Calculated properties

Within hybrid DFT (HSE06), the Si<sub>Al</sub>–Li<sub>Al</sub> center in wurtzite aluminum nitride (charge 0, spin 1/2, about C1 symmetry, nucleus: N with 4 Al at 1.89 to 1.91 Å, 2.89 Å from the atom with the most spin) is found to have an isotropic ¹⁴N hyperfine coupling a of 3.44 MHz, an axial ¹⁴N hyperfine coupling b (A∥ = a + 2b) of 2.44 MHz, a quadrupole coupling eQVzz/h of ¹⁴N of 0.21 MHz, a field-gradient asymmetry η of 0.53, a net spin on the atom (in its Voronoi cell) of 0.042 electrons and a net s spin on the atom (in its PAW sphere) of 0.002 electrons.